{"formula": "NPY₁₀", "sg": "P2/m", "xc": "PET-MAD-S 1.6 (machine-learned potential)", "volume [Å³/atom]": 29}
{"formula": "ScMn₂Si₂ (scandium manganese silicide)", "sg": "I4/mmm", "xc": "HISS", "remark": "doubtful", "volume [Å³/atom]": 17}
{"formula": "F₂Hg₃Te₂", "sg": "I2₁3", "xc": "vdW-DF-cx", "volume [Å³/atom]": 24}
{"formula": "Hg₄STe₃", "sg": "P3m1", "xc": "r²SCAN+D3(BJ)", "volume [Å³/atom]": 32}
{"formula": "intermetallic TaIrAl", "sg": "I4mm", "xc": "r²SCAN+D3(BJ)", "volume [Å³/atom]": 15}
{"formula": "AcAs₄K₂LaLi₄", "sg": "C2/m", "xc": "DFT (r2SCAN)", "volume [Å³/atom]": 25}
{"formula": "LiAg₂NbS₄ (lithium silver niobium sulfide)", "sg": "P-42m", "xc": "PET-OMat-S (machine-learned potential)", "volume [Å³/atom]": 28}
{"formula": "Al3P2As", "sg": "P3m1", "case": "at 2 GPa", "xc": "DFT (PBEsol)", "volume [Å³/atom]": 21}
{"formula": "Al₃As₂InP₂", "sg": "P-4m2", "case": "uniaxial [110] strain of +2%", "xc": "DFT (LDA)", "volume [Å³/atom]": 22}
{"formula": "9R perovskite barium metasilicate", "case": "(11-20)-plane biaxial strain: -1.2%", "xc": "DFT (r2SCAN)", "volume [Å³/atom]": 12}
{"formula": "intermetallic Ni₂Cu₂Al", "sg": "I4/mmm", "case": "(001)-plane biaxial strain: +2%", "xc": "hybrid DFT (HSE06)", "remark": "doubtful: it relaxed to a cell whose proportions differ from the given one's by over 8%", "volume [Å³/atom]": 12}
{"formula": "Y3PdAg2", "sg": "P4/mmm", "xc": "DFT (PBEsol)", "volume [Å³/atom]": 22}